Simulation summary

IF5 (Cmc2_1), (001) plane strained biaxially by +1%
functional: MVS
calculated E_g^dir: 6.070 eV

HgSnZn2Te4 (C2/m)
functional: MACE-MPA-0 (machine-learned potential)
wavenumber of the lowest-lying optical phonon at the Brillouin zone centre (negative if imaginary): 19.37 cm-1